Q: What does TPSS give for Ba1 Ca1 Hf1 O6 Zr1 (#6) (remark: doubtful: it includes the strain energy of another functional's geometry)?
A: The formation energy referenced to the Amm2 phases of CaBaHf₂O₆ and CaBaZr₂O₆ is 0.638 meV/atom.